{"compound": "W2NbVO8", "space_group": "Cmm2", "method": "DFT-PBE", "avg. distance from V to its 6 NNs [Å]": 2.008}
{"compound": "B8 Nb1 Ta4 Ti2 V1", "space_group": "C2/m", "method": "DFT-PBEsol", "avg. distance from V to its 6 NNs [Å]": 2.201, "avg. distance from Nb to its 6 NNs [Å]": 2.254}
{"compound": "O8 Ti1 V3", "space_group": "P2/m", "method": "DFT-PBEsol", "avg. distance from V to its 6 NNs [Å]": 1.916}
{"compound": "C2 N4 Nb4 Ta1 V1", "space_group": "Cm", "method": "DFT-r2SCAN", "avg. distance from V to its 6 NNs [Å]": 2.203, "avg. distance from Ta to its 6 NNs [Å]": 2.209}
{"compound": "TaV2C3", "space_group": "Immm", "method": "DFT-PBE", "avg. distance from V to its 6 NNs [Å]": 2.129}
{"compound": "Nb2 O8 Ru1 V1", "space_group": "Immm", "method": "DFT-PBEsol", "remark": "doubtful", "avg. distance from V to its 6 NNs [Å]": 1.962}
{"compound": "C3 V1 Zr2", "space_group": "Immm", "method": "DFT-PBEsol", "avg. distance from V to its 6 NNs [Å]": 2.200}
{"compound": "Hf2 Nb1 O8 V1", "space_group": "C222", "method": "DFT-PBEsol", "avg. distance from V to its 6 NNs [Å]": 2.012}
{"compound": "S7 Se1 V2 W2", "space_group": "Pm", "method": "PBE+D3(BJ)", "avg. distance from V to its 6 NNs [Å]": 2.374}
{"compound": "C3 Hf2 V1", "space_group": "Immm", "method": "DFT-PBEsol", "avg. distance from V to its 6 NNs [Å]": 2.194}